| Formula | Case | Functional | Remark | C_Q(⁷¹Ga) [MHz] |
|---|---|---|---|---|
| InGaZnO4 (amorphous, low density, 4.75 g/cm³) | Ga atom (bonded to 4 O at 1.79 to 1.89 Å), defect-free, melt-quenched sample 6 | HSE06 on r2SCAN geometries | such values missed their lab check; a learned potential made the glass | -26.3 |